Simulation summary

Formula  System  Theory  Remark  Result
wurtzite CdSe, space group P6₃mc (No. 186), doped with Br at 1.39% of the Se sites (2.4×10^20 cm^-3)  regular array of uncharged dopant atoms, r2SCAN+rVV10-optimized cell of the undoped host, spin-orbit effects omitted  LAK on r2SCAN geometries  not checked against measurements  shift of the valence band edge on doping (aligned at the host's cores) -0.022 eV; spectral weight kept by the valence band edge 98 %; share of the valence band edge on Br 0.1 %; shift of the conduction band edge on doping (aligned at the host's cores) -0.029 eV; spectral weight kept by the conduction band edge 99 %; share of the conduction band edge on Br 0.4 %
InGaZnO₄ (space group R3m) with 6.25% W substitution on the Ga sublattice (7.7×10²⁰ cm⁻³)  Ga and Zn each in their own layers, supercell of neutral dopants, lattice constants from undoped r2SCAN, 3m dopant site, SOC not included  LAK on r2SCAN geometries  not checked against measurements; another form is close in energy, and other methods may prefer it  shift of the valence band edge on doping (aligned at the host's cores) -0.027 eV; spectral weight kept by the valence band edge 95 %; share of the valence band edge on W 0.2 %; spin splitting of the valence band edge (minority minus majority) 0.009 eV; shift of the conduction band edge on doping (aligned at the host's cores) 0.015 eV; spectral weight kept by the conduction band edge 99 %
Cd-substituted InSb (F-43m, 6.25% Cd occupancy on the In site, 9.0×10²⁰ cm⁻³)  regular array of uncharged dopant atoms, r2SCAN+rVV10-optimized cell of the undoped host, spin-orbit effects omitted  DFT (r2SCAN)  not checked against measurements  shift of the valence band edge on doping (aligned at the host's cores) 0.099 eV; spectral weight kept by the valence band edge 98 %; share of the valence band edge on Cd 2.0 %; shift of the conduction band edge on doping (aligned at the host's cores) 0.125 eV; spectral weight kept by the conduction band edge 98 %; share of the conduction band edge on Cd 2.1 %
N-substituted InSb (F-43m, 6.25% N occupancy on the Sb site, 9.0×10²⁰ cm⁻³)  regular array of uncharged dopant atoms, r2SCAN+rVV10-optimized cell of the undoped host, spin-orbit effects omitted  HSE06 on r2SCAN geometries  not checked against measurements; the doped cell's gap is inverted; the doped cell is a semimetal  shift of the valence band edge on doping (aligned at the host's cores) -0.073 eV; spectral weight kept by the valence band edge 86 %; share of the valence band edge on N 1.9 %; shift of the conduction band edge on doping (aligned at the host's cores) -0.800 eV; spectral weight kept by the conduction band edge 70 %; share of the conduction band edge on N 4.4 %